Computed values

crystal; symmetry; theory; electrons per atom (filled shells, Ga 4p); band centre from the Fermi level (filled shells, Ga 4p) [eV]
Zr4Ni2Ga5; P2/m; DFT-r2SCAN; 2.2; -2.92